Simulation summary

We ran DFT (r2SCAN) on the (001) surface of rutile lead dioxide (6.8 Å thick) and found that its average nearest-neighbour interatomic distance is 2.090 Å, its film thickness measured between the outermost atomic centers is 5.421 Å and its shortest interatomic distance d_min is 2.052 Å.
When the (100) surface of FePt2Ni [I-4m2] (3.7 Å thick) is calculated with DFT (r2SCAN), the average nearest-neighbour interatomic distance is 2.448 Å, the film thickness measured between the outermost atomic centers is 1.911 Å and the shortest interatomic distance d_min is 2.370 Å.
We ran DFT (r2SCAN) on the (110) surface of Ru2ZnAl3 [P4/mmm] (8.8 Å thick) and found that its average nearest-neighbour interatomic distance is 2.532 Å, its film thickness measured between the outermost atomic centers is 7.272 Å and its shortest interatomic distance d_min is 2.436 Å.
We ran DFT (PBEsol) on the (10-10) surface of Au5Al [P-62m] (8.6 Å film) and found that its average nearest-neighbour interatomic distance is 2.687 Å, its film thickness measured between the outermost atomic centers is 7.003 Å and its shortest interatomic distance d_min is 2.602 Å.